Calculations on an O–O defect pair (O$_{i}$–O$_{i}$) in m-HfO$_2$ (charge -1, spin 1/2, about C1 symmetry, nucleus: Hf with 8 O at 2.05 to 2.33 Å, 2.16 Å from the atom with the most spin) with r²SCAN on HSE06 geometries (remark: this charge is never the stable one) yield a local spin population from Voronoi analysis of -0.012 electrons. Calculations on an O–vacancy defect pair (O$_{C}$–V$_{Si}$) in 4H-SiC (space group #186) (4H polytype, charge -1, spin 1/2, on the hexagonal site of C and the quasi-cubic site of Si, about C1 symmetry, nucleus: Si with 4 C at 1.83 to 1.90 Å, 1.83 Å from the atom with the most spin) with r²SCAN on HSE06 geometries yield a local spin population from Voronoi analysis of 0.006 electrons. Calculations on Fe at an interstitial site in β-Si$_3$N$_4$ (space group #176) (charge +1, spin 3/2, about S6 symmetry, nucleus: Si with 4 N at 1.72 to 1.76 Å, 3.47 Å from the atom with the most spin, mean of 6 alike) with r²SCAN on HSE06 geometries yield a local spin population from Voronoi analysis of 0.001 electrons. With PBEsol on HSE06 geometries, we obtain for a Ge-vacancy complex (Ge$_{Si}$–V$_{Si}$) in c-Si (charge +1, spin 1/2, about Cs symmetry, nucleus: Ge with 3 Si at 2.40 to 2.44 Å, part of the defect, 3.78 Å from the atom with the most spin) (remark: sensitive to the k-mesh) a local spin population from Voronoi analysis of 0.078 electrons. Calculations on Sn on Si's site next to interstitial O in alpha-quartz SiO2 (space group P3221) (charge +1, spin 1/2, about C1 symmetry, nucleus: Si with 4 O at 1.60 to 1.62 Å, 3.5 Å from the atom with the most spin) with r²SCAN on HSE06 geometries yield a local spin population from Voronoi analysis of 0.000 electrons.